Computed values

Task: estimate the r2SCAN+rVV10 result for a gain peak (mostly the O-H stretch of OH bonded to Hf and Si) in the infrared difference spectrum (after less before, reacting groups only, field normal to the surface, 20 cm-1 line width) of the step O-H* + Hf(OEt)4 → O-Hf(OEt)3* + EtOH on α-cristobalite SiO2(101) with 4.9 single silanols per nm² (1.6 nm² cell) (remark: such values missed their lab check in r2SCAN+rVV10; the product may have lower forms).
Answer: harmonic frequency 3679 1/cm